Calculated properties

CrAl (space group P4/nmm), (001) surface, 11.6 Å film by HSEsol → calculated VBM–CBM gap 0.00 eV
Mg4MnPd5 (space group P4/mmm) by DFT-r2SCAN (remark: not the ground state) → spin polarization near E_F -5.82 %, largest local magnetic moment (spin contribution) 4.248 μB